- LaHfNbN₃ (P2₁/m, No. 11), (100) face, t_film = 5.6 Å: vdW-DF-C09 (remark: doubtful: it includes the strain energy of another functional's geometry) surface energy σ 2.4 J/m^2
- Zr₂AlSi₂ (C2/c, No. 15), (010) face, t_film = 5.2 Å: optB88-vdW (remark: doubtful: it includes the strain energy of another functional's geometry) surface energy σ 1.8 J/m^2
- NbRhNi (Amm2, No. 38), (100) face, t_film = 5.8 Å: r2SCAN surface energy σ 2.5 J/m^2
- CaMg₂PBi (P3m1, No. 156), (11-20) face, t_film = 6.7 Å: HSE06 surface energy σ 0.7 J/m^2
- TaNbPd (P4/nmm, No. 129), (100) face, t_film = 6.5 Å: MACE-MPA-0 (machine-learned potential) surface energy σ 2.4 J/m^2
- ScInO (R-3m, No. 166), (10-11) face, t_film = 11.8 Å: MACE-MPA-0 (machine-learned potential) surface energy σ 0.7 J/m^2
- BaPtTeO₆ (P312, No. 149), (11-20) face, t_film = 10.5 Å: HSE06 (remark: doubtful: the cells may differ in a second way, such as a distortion that only some of them made, so their differences needn't come from the stated change) surface energy σ 1.4 J/m^2
- MgRuNiGa (F-43m, No. 216), (110) face, t_film = 10.5 Å: HISS (remark: doubtful: it includes the strain energy of another functional's geometry) surface energy σ 1.9 J/m^2
- Cd3HgO4 (Pmn21), (110) surface, 9.6 Å film: GAM (remark: doubtful: it includes the strain energy of another functional's geometry) surface energy σ 0.8 J/m^2
- Ni₈Cu₃ (C2/m, No. 12), (100) face, t_film = 11.3 Å: HSE06 (remark: doubtful: it includes the strain energy of another functional's geometry) surface energy σ 1.3 J/m^2
- Co₃Pt₄Ni (I4/mmm, No. 139), (100) face, t_film = 7.5 Å: EAM (force field) surface energy σ 2.5 J/m^2
- Y₂FeCo₃ (P6₃/mmc, No. 194), (10-10) face, t_film = 13.2 Å: optPBE-vdW (remark: doubtful: it includes the strain energy of another functional's geometry) surface energy σ 1.4 J/m^2
- IrAsTe (P2₁/c, No. 14), (001) face, t_film = 15.5 Å: LDA (remark: doubtful: it includes the strain energy of another functional's geometry) surface energy σ 1.1 J/m^2
- Zr4InGeN2 (P-6m2), (11-20) surface, 6.5 Å film: HSE06 (remark: doubtful: it includes the strain energy of another functional's geometry) surface energy σ 1.7 J/m^2
- TiPd2In (P63/mmc), (11-20) surface, 8.7 Å film: PET-OMat-S (machine-learned potential) surface energy σ 1.3 J/m^2
- La₈AgCu₂ (C2/m, No. 12), (110) face, t_film = 9.9 Å: HSE06 (remark: doubtful: it includes the strain energy of another functional's geometry) surface energy σ 0.9 J/m^2